Computed values

crystal	system	functional	remark	result
HfCp(NMe2)3 adsorbed on Ge(100)-(2×1), with one H on each dimer atom	coverage 0.78 per nm², intact	r2SCAN+rVV10	-	shortest nonbonded distance from adsorbate Hf to surface H 3.43 Å; largest change in Hf-C bond length on adsorption -0.010 Å
Hf(NMe2)4 adsorbed on TiN(111), with a full layer of NH in the places of the next N	coverage 0.68 per nm², intact	r2SCAN+rVV10	an idealized termination	shortest nonbonded distance from adsorbate Hf to surface H 3.39 Å; largest change in Hf-N bond length on adsorption 0.012 Å